Simulation summary

Formula & Space group & Case & Theory & Volume per atom [Å^3/atom] \\
\hline
CeGaO3 & Pm-3m & - & GGA-PBEsol & 11.4 \\
Zr$_{2}$Ni$_{4}$GaSb & P$\bar{3}$m1, no. 164 & -2% [1$\bar{1}$00] uniaxial strain & r²SCAN & 15.0 \\
TiCo6Si5 & Cmmm & - & GGA-PBEsol & 10.7 \\
FeCo$_{3}$Zn$_{4}$ & P4/mmm, no. 123 & +3% isotropic strain within the (001) plane & r²SCAN & 12.5 \\
Ta2CrZn & P4/mmm & - & MS-PBEl & 15.1 \\
Hg$_{2}$GaAlCl$_{4}$ & Cm, no. 8 & - & GGA-PBEsol & 27.9 \\
MnPdNiGa & I$\bar{4}$m2, no. 119 & +2% isotropic strain within the (001) plane & DFT-LDA & 12.6 \\
WTi & Cmm2, no. 35 & - & r²SCAN & 16.2 \\